Computed values

compound	space group	case	theory	remark	result
ordered Ti₀.₈Zr₀.₂Se₂	P-3m1, No. 164	+2.25% shear strain between [1-100] and [11-20]	r2SCAN+D3(BJ)	-	density of states within about 0.4 eV of the Fermi energy 0.281 states/eV per atom; strain energy Es 1.526 meV atom⁻¹; shearing stress 1.015 GPa
BaSrZrTaO₆	P4₂/mmc, No. 131	-	HISS+SOC	-	density of states within about 0.4 eV of the Fermi energy 0.176 states/eV per atom
ordered Pt₂CuIn₀.₅Ga₀.₅	P4/mmm, No. 123	on the lattice of Pt4Ag2InGa	DFT (PBEsol)	-	density of states within about 0.4 eV of the Fermi energy 0.340 states/eV per atom
Ge₅Se₇	C2/m, No. 12	+2% uniaxial strain along [100]	DFT (LDA)	doubtful	density of states within about 0.4 eV of the Fermi energy 0.328 states/eV per atom
NpNi2Ge2	I4/mmm	-	PBEsol+SOC	-	density of states within about 0.4 eV of the Fermi energy 1.590 states/eV per atom; largest local magnetic moment (spin contribution) 3.147 μ_B; highest atom-resolved orbital moment mL in absolute value 3.252 μ_B
MoSn₂	P6₂22, No. 180	-	DFT (r2SCAN)	-	density of states within about 0.4 eV of the Fermi energy 0.440 states/eV per atom
ordered Hf₀.₂₅Ti₀.₂₅Zr₀.₅Te₂	C2, No. 5	-	optB88-vdW	-	density of states within about 0.4 eV of the Fermi energy 0.409 states/eV per atom
Sc₂Al₃SiGe	P-1, No. 2	P-1 order with 0% unlike pairs	DFT (r2SCAN)	-	density of states within about 0.4 eV of the Fermi energy 0.289 states/eV per atom; ΔE vs. Cm order -1.031 meV atom⁻¹
V7W5	Cmmm	on the lattice of Ta7W5	DFT (PBEsol)	-	density of states within about 0.4 eV of the Fermi energy 1.300 states/eV per atom
TaW₂Mo₁₃	P4/mmm, No. 123	-	hybrid DFT (HSE06)	doubtful	density of states within about 0.4 eV of the Fermi energy 0.422 states/eV per atom
Ta2TiGe3C6	P3m1	-	HISS	-	density of states within about 0.4 eV of the Fermi energy 0.229 states/eV per atom
ordered HfSi₁.₂₅Ge₀.₇₅	Cm, No. 8	-	DFT (r2SCAN)	-	density of states within about 0.4 eV of the Fermi energy 0.280 states/eV per atom
Co₄Ga	I4/m, No. 87	no spin	hybrid DFT (HSE06)	-	density of states within about 0.4 eV of the Fermi energy 0.547 states/eV per atom
Y₆Cu₆InGe₂	C2/m, No. 12	at 10 GPa	DFT (PBEsol)	-	density of states within about 0.4 eV of the Fermi energy 0.622 states/eV per atom
CoPt4Ni3Si4	Pm	-	TPSS	-	density of states within about 0.4 eV of the Fermi energy 0.305 states/eV per atom
TaCo3	R-3m	-	N12	-	density of states within about 0.4 eV of the Fermi energy 1.120 states/eV per atom